crystal; system; theory; remark; out-of-plane IR intensity per cell [km/mol]
hydroxylated α-cristobalite SiO2(101) (single silanols, 4.9 OH/nm²); "band of the Si-O stretch of OH bonded to Si (mixed with the motion of the slab's own bonds; bend of OH bonded to Si; 5 modes per cell) at the reacting site before the step Ta-O-H* + HfCl4 → Ta-O-HfCl3* + HCl (earlier: TaCl5 binds at O-H and loses Cl as HCl, then H2O replaces the grafted group's Cl with OH, releasing HCl (four times)), 1.6 nm² cell"; PBEsol; not checked against measurements; 280